Calculated properties

According to B3LYP-D4/C-PCM, the third transition state in the aqueous cleavage of the Ge-Ge bond of Ge(OGeH3)2(GeH3)-GeH3 (a cluster model of germanium under its native oxide) by HF (3 further explicit waters, etchant at 1 mol/L, associative path; at this point: H transfer) has a distance between the central Ge and the leaving Ge of 4.975 Å and an imaginary frequency magnitude of 795 cm^-1.